compound	space group	system	theory	remark	result
polar o-HfO2 with 12.5% of the cations replaced by Yb and 3.12% of the O sites left vacant as compensation	-	stress-free, one quasi-random Hf28Yb4O62 cell, single domain, axis 1 the long one and 3 along the polarization as counted from fluorite	DFT (r2SCAN)	not checked against measurements	piezoelectric constant d33 -0.7 pm/V; piezoelectric constant d31 0.1 pm/V; piezoelectric constant d32 -2.5 pm/V; piezoelectric constant d15 1.7 pm/V; piezoelectric constant d24 8.1 pm/V; piezoelectric constant d33,f of a clamped film (along c) -1.46 pm/V
N substituting for one Al atom in the top layer of Al/Ni-terminated NiAl(110)	-	N relaxes off the site	rev-vdW-DF2	-	height of N above the clean surface's top atoms 0.14 Å; displacement of N from the lattice site 2.34 Å; distance from N to the nearest Ni 1.81 Å; distance from N to the nearest Al 1.89 Å; Bader charge of N -1.61 e; largest displacement of a host atom 0.37 Å
the gas-phase ion-pair formation e⁻ + SnCl4(NCMe) → SnCl3(NCMe)⁺ + Cl⁻ + e⁻	-	NCMe: acetonitrile	B2GP-PLYP-D3(BJ)//ωB97X-D3(BJ)	not checked against measurements	thermochemical threshold energy at 0 K 6.59 eV
alpha-quartz silicon(IV) oxide	-	point defect Hg(Si), net spin 1 μB at charge +1 and 0 μB at charge 0	DFT (r2SCAN)	it has rearranged away from the named sites; the same atoms are lower as another defect; from an extrapolated curve; such barriers missed their lab check, and real ones can be far lower	classical capture barrier from the configuration-coordinate curves (hole capture at charge 0) 0.07 eV; Marcus capture barrier (hole capture at charge 0) 0.08 eV
Nb2O5 in the amorphous state	-	one Ar atom, at one cell's bottleneck, in a ring of 7 Nb and 7 O atoms, centred 1.84 Å from the nearest atom of the undisturbed glass, closest contact Ar to O 2.46 Å	r2SCAN+rVV10	a learned potential made the glass; bonds of the glass change	length of the hop over the barrier 3.4 Å; largest net move of an atom of the glass in the hop over the barrier 0.6 Å; barrier of that single hop from its shallower side (at coarser settings) 0.10 eV; barrier of that single hop from its deeper side (at coarser settings) 2.18 eV
free-standing (001) slab of polar orthorhombic (Pca21) HfO2 with 6 cation layers	-	polar axis c, with 2 × (O added as a peroxide) on each face per 26 Å² cell, faces named by its polarization as cut	LDA on r2SCAN+rVV10 geometries	not checked against measurements; the film left that phase as it relaxed, and what it became depends on the search; rough, as the bare film leaves this phase	energy change from the bare film (per O added as a peroxide, taking up O2, negative if favorable) -0.078 eV
wurtzite AlN with B on 16.7% of the cation sites, with the dopants confined to every second basal plane	-	stress-free, Al40B8N48 cell, uniform polarization reversal through the layered hexagonal structure	DFT (r2SCAN)	-	spontaneous polarization (half the charge switched along c) 144.3 μC/cm²
gas-phase reaction Mo(CO)6 → Mo(CO)5 + CO	-	-	a collision-limit estimate on ωB97M(2)//PBE0-D3(BJ) with Lindemann falloff	not checked against measurements	log10 of an upper bound on the rate constant in s⁻¹ (300 °C, in 100 Pa of N2) 3.5
elemental silicon	Fd-3m	under a constant hydrostatic tension of 2 GPa, in shear on (111) along [11-2], other stresses relaxed, stress and strain counted from the hydrostatic state	DFT (r2SCAN)	-	true shear stress (at 1.4% shear strain) 0.83 GPa; true shear stress (at 3.5% shear strain) 2.01 GPa; true shear stress (at 7% shear strain) 3.84 GPa; true shear stress (at 10.5% shear strain) 5.41 GPa; true shear stress (at 14% shear strain) 6.66 GPa; true shear stress (at 17.5% shear strain) 7.57 GPa
gaseous Ti(iPr)(OMe)3⁻	-	doublet, anion of: isopropyltrimethoxotitanium	ωB97X-D3(BJ)	-	Hirshfeld charge on the Ti atom 0.46 e; Hirshfeld charge on the isopropyl ligand -0.38 e; least positive Hirshfeld charge on one methoxo ligand -0.38 e; most positive Hirshfeld charge on one methoxo ligand -0.34 e; Hirshfeld spin population on the Ti atom 0.90; Hirshfeld spin population on the isopropyl ligand 0.03
splitting of surface-bound SiI3OC(CH3)(CHC(CH3)(O)) into acac* and SiI3* on the Co/Si-terminated (100) facet of CoSi	-	acac: acetylacetonate	harmonic transition-state theory on optB88-vdW//rev-vdW-DF2	the same calculation in rev-vdW-DF2 missed its lab check on barriers; a lower, chelated state may have been missed; only an estimate, as no saddle converged; further bonds break past the saddle	log10 of the forward rate constant in s⁻¹ (200 °C) 7.6; log10 of the forward rate constant in s⁻¹ (300 °C) 8.8; log10 of the forward rate constant in s⁻¹ (400 °C) 9.6
the coincidence interface of tetragonal MoSi2(110) with N-terminated WC-type TaN(0001)	-	matched at 4:9 surface cells, rotated by 0.1°, TaN strained by 2.8% and 2.5%	r2SCAN+rVV10	not checked against measurements; an idealized interface	work of cleaving inside the MoSi2, leaving its interfacial layer attached 4.55 J/m²
H_i near the a-HfO2/a-In2O3 interface	-	3.0 Å into the amorphous HfO2 from interface 2, bonded to 1 O at charge +1, bonded to 3 Hf at charge -1	TASK	one site in one model; one charge is only metastable; not converged with the cell's size; the same calculation in HSE06 missed its lab check	transition level above valence band of amorphous In2O3 (+1/-1) 3.02 eV
β-Si3N4(0001) surface with 6.0 NH2/nm² and 6.0 NH/nm²	-	reaction N-H* + Sn(NMe2)4 → N-Sn(NMe2)3* + HNMe2 (first ligand exchange), 1.50 nm² cell	r2SCAN+rVV10	-	Bader charge of the reacting H atom at the transition state 0.48 e; Bader charge of the reacting Sn atom at the transition state 2.17 e
In2O3 in the amorphous state	-	O atom (bonded to 4 In; 2.70 Å from the defect) at an O vacancy holding two H (charge +2; as one H on metal and a hydroxyl; the missing O was bonded to 4 In; nearest metals In at 2.1 Å, In at 2.5 Å, In at 2.8 Å, In at 2.9 Å and In at 3.5 Å)	DFT (r2SCAN)	such values missed their lab check; a learned potential made the glass	quadrupole coupling C_Q of ¹⁷O -2.41 MHz; field-gradient asymmetry η 0.70
Ru(0001)-(2×2) with 0.25 ML of O in hcp sites	-	Cl atom (bonded to Si, and to Ru of the surface) of intact adsorbed Si(nPr)Cl3, coverage 0.99 per nm²	r2SCAN ΔSCF on r2SCAN+rVV10 geometries	its lab check passed, but had no case like this; at best metastable, as a reacted form is lower	core-level Cl 2p3/2 binding energy (from the Fermi level, calibrated to one measured line) 200.01 eV